Calculated properties

K2Sb2SeTe3 [P1], neutral Sb vacancy (site 1 of 2), 32-atom cell
functional: HSE
calculated widest gap in the density of states around EF: 0.917 eV
calculated HOMO-LUMO gap: 0.000 eV